First-principles data

| formula | space group | system | theory | remark | result | measured |
|---|---|---|---|---|---|---|
| tetragonal barium iron tantalate (Ba<sub>2</sub>FeTaO<sub>6</sub>) | P4/mmm | neutral native oxygen interstitial, vs. pure elements, 30 atoms/cell | hybrid DFT (HSE06) | not the ground state; doubtful: it includes the strain energy of another functional's geometry | formation energy 1.9 eV | - |
| SrCuZn3 | Cmcm | (100) surface, 12.0 Å film | DFT (r2SCAN) | - | work function 3.5 eV | - |
| tetragonal MgNiSi | P4/nmm | - | DFT (LDA) | doubtful: it includes the strain energy of another functional's geometry | ΔE<sub>f</sub> -0.4 eV per atom | - |
| WP2 | Cmc21 | Au substituting for W, 1 in 12 | DFT (r2SCAN) | - | cell length a 3.185 Å; unit-cell parameter b 11.28 Å; c lattice constant 5.022 Å; average distance from the dopant site to its 7 nearest neighbors 2.614 Å; ΔV/V (per-atom volumes) 1.614 % | - |
| hexagonal Mo<sub>2</sub>Ru<sub>3</sub>W(11-20) surface | P-6m2 | 5.5 Å thin film | DFT-PBEsol | - | work function 4.5 eV | - |
| tetragonal Mg<sub>5</sub>Y(101) surface | P4/mmm | 16.7 Å thin film | DFT-PBEsol | - | work function 3.6 eV | - |
| cubic BeCr<sub>4</sub>Ru<sub>8</sub>Sn<sub>3</sub> | Pm-3m | - | DFT (r2SCAN) | not the ground state | volume 14 A^3/atom | - |
| orthorhombic Co<sub>2</sub>Ge<sub>3</sub>RhSc<sub>3</sub> | Amm2 | - | r²SCAN+rVV10 | - | N(E) within ~0.2 eV of E<sub>F</sub> 0.416 states/eV per atom | - |
| Ti3Pd3SiGe2 | P-62m | - | DFT (r2SCAN) | - | ΔE<sub>f</sub> -0.8 eV per atom | - |
| rhombohedral BiFeO3 | R3c | Y substituting for Bi, 1 in 8 | hybrid DFT (HSE06) | - | calculated maximum bandgap in the neighbourhood of the Fermi energy 3.401 eV; calculated energy separation between the highest filled and lowest empty states 3.401 eV; total magnetization of the cell 0.000 μB; maximum local spin moment 4.093 μB | - |
| monoclinic Ni<sub>2</sub>Pt(010) surface | C2/m | 7.3 Å thin film | EV93 | - | N(E) within ~0.2 eV of E<sub>F</sub> 1.546 states/eV per atom; spin polarization ratio near the Fermi energy -73.07 %; maximum local spin moment 0.836 μB | - |
| FrKAg2Te2 | P-3m1 | S substituting for Te, 1 in 8 | DFT (r2SCAN) | - | calculated maximum bandgap in the neighbourhood of the Fermi energy 0.708 eV; calculated energy separation between the highest filled and lowest empty states 0.708 eV | - |
| orthorhombic Gd<sub>2</sub>GeNi<sub>8</sub>Si | Immm | - | DFT-PBEsol | - | mixing energy relative to GdNi<sub>4</sub>Si and GdNi<sub>4</sub>Ge in the Cmmm structure -0.037 meV atom⁻¹; ν<sub>VRH</sub> 0.306; longitudinal sound velocity v<sub>l</sub> (polycrystalline) 5.375 km/s; transverse sound velocity v<sub>t</sub> of the polycrystalline aggregate 2.841 km/s; Debye temperature Θ<sub>D</sub> from the average sound velocity 397.7 K | - |
| WCr | P4/nmm | (001) surface, 6.0 Å film | HSE12s | - | work function 4.5 eV | - |
| orthorhombic Br<sub>2</sub>O<sub>4</sub>PbSn<sub>2</sub>Te | Amm2 | - | DFT-PBEsol | - | transverse sound velocity v<sub>t</sub> of the polycrystalline aggregate 1.937 km/s; Debye temperature Θ<sub>D</sub> from the average sound velocity 240.2 K | - |
| orthorhombic LaZn<sub>4</sub> | Cmcm | neutral zinc vacancy (site 1 of 3), 30-atom cell, Zn-rich growth conditions | DFT (r2SCAN) | - | formation energy 1.4 eV | - |
| tetragonal IrSrTi(100) surface | P4/nmm | 6.4 Å thin film | SCAN+rVV10 | doubtful: it includes the strain energy of another functional's geometry | surface energy σ 1.4 J m-2 | - |
| monoclinic IrTe<sub>6</sub>V<sub>2</sub>(110) surface | C2/m | 7.7 Å thin film | DFT-PBEsol | - | surface energy σ 0.9 J m-2 | - |
| CoPt2Ni3 | P3m1 | (11-20) surface, 6.6 Å film | DFT (r2SCAN) | - | N(E) within ~0.2 eV of E<sub>F</sub> 0.809 states/eV per atom; spin polarization ratio near the Fermi energy -60.85 %; maximum local spin moment 2.156 μB | - |
| IrIn6 | P4/mmm | Cu substituting for Ir, 1 in 4 | DFT-PBEsol | doubtful | ΔE<sub>sub</sub> 0.4 eV | - |
| orthorhombic B<sub>4</sub>Mn<sub>3</sub>(100) surface | Immm | 4.4 Å thin film | hybrid DFT (HSE06) | - | calculated band gap 0.0 eV | bulk B4Mn3 (Immm): band gap 0 eV (metallic, no gap) |
| orthorhombic MnO<sub>4</sub>SnZn | Imma | substitutional antimony impurity at the tin site, site fraction 1/4 | hybrid DFT (HSE06) | doubtful: the cell's symmetry or starting geometry may have kept it from a lower structure | N(E) within ~0.4 eV of E<sub>F</sub> 0.044 states/eV per atom; total magnetization of the cell 0.000 μB; maximum local spin moment 4.407 μB | - |
| NiAuZn6 | P4/mmm | neutral Zn vacancy (next to 4 Ni and 8 Zn), 32-atom cell | DFT (r2SCAN) | - | N(E) within ~0.4 eV of E<sub>F</sub> 0.277 states/eV per atom | - |
| Sn3PtS5Se3 | Pm | Te substituting for S (site 1 of 5), 1 in 10 | PET-OMat-S+D3(BJ) (machine-learned potential) | - | ΔE<sub>sub</sub> 0.8 eV | - |